| crystal | symmetry | system | method | remark | result |
|---|---|---|---|---|---|
| tetragonal Co$_{9}$Ni$_{2}$Pt | P4/mmm, tetragonal | +1.5% biaxial strain in the (001) plane | GGA-PBEsol | - | lattice parameter a 3.572 Å; lattice constant c 10.28 Å; D$_{calc}$ 10.67 g/cm^3; nearest-neighbor distance averaged over all atoms 2.451 Å; shortest Ni nearest-neighbour distance 2.437 Å; maximum first-shell Ni–neighbour separation r$_{max}$ 2.526 Å |
| TlBiSe2 | R-3m | at 1.5 GPa | r²SCAN | - | theoretical direct band gap 0.334 eV |
| Cu6SbAsSe8 | Amm2 | +1.5% biaxial strain in the (001) plane | DFT-LDA | - | electronic DOS in a window of about ±0.4 eV centered on the Fermi energy 0.399 states/eV per atom |
| rhombohedral AsAuBiBr | R3m, rhombohedral | - | DFT-LDA | - | theoretical band gap 0.35 eV |
| trigonal C$_{5}$PtSi$_{5}$Sn | P3m1, trigonal | - | GGA-PBEsol | - | D$_{calc}$ 5.784 g/cm^3; nearest-neighbor distance averaged over all atoms 1.931 Å; lattice parameter a 3.164 Å; lattice constant c 17.03 Å; mean distance between the platinum site and the 4 closest atoms 2.373 Å |
| cubic PbZr | Pm$\bar{3}$m, cubic | on the lattice of LiPb | DFT-LDA | - | electronic DOS in a window of about ±0.2 eV centered on the Fermi energy 1.371 states/eV per atom |
| orthorhombic BiFe | Cmcm, orthorhombic | - | LAK | not the ground state | electronic DOS in a window of about ±0.4 eV centered on the Fermi energy 0.655 states/eV per atom; maximum spin magnetic moment on a single atom 2.800 Bohr magnetons |
| tetragonal Ag$_{5}$Br$_{4}$F | I4/mmm, tetragonal | - | PBE+D3(BJ) | doubtful: it includes the strain energy of another functional's geometry | enthalpy of formation -0.48 eV/atom |